* Al8C3Ge3 (No. 8): PBEsol DOS within ~0.4 eV of EF 0.182 states/eV per atom
* Y2SSe2 (No. 187), (11-20) surface, 6.6 Å film: HSE06@PBE ionisation energy 4.2 eV
* cubic antiperovskite MgCNi3, Li-on-Mg substitution (LiMg), 25% Li: PBEsol a 3.757 Å, average distance from the impurity site to the 12 nearest atoms 2.597 Å, relative change in volume per atom -1.343 %
* Si3Ge2Sn (No. 156), (11-20) surface, 8.1 Å film, hydrogen-capped: PBE (remark: doubtful: it includes the strain energy of another functional's geometry) γ (relative to bulk and molecular H2) 0.180 J m⁻²
* α-germanium monosulfide, 2D sheet, 3 layers: r²SCAN me* 1.56 m₀
* Zn4GeSi3N8 (No. 81): r²SCAN calculated widest band gap in the vicinity of the Fermi level 3.384 eV, calculated E_LUMO − E_HOMO 3.384 eV
* WMo2S3Se3, sheet: PBE (remark: doubtful) electron affinity χ 4.1 eV
* Mg2SSe (No. 115): PBE+D3(BJ) average volume per atom 24 Å³/atom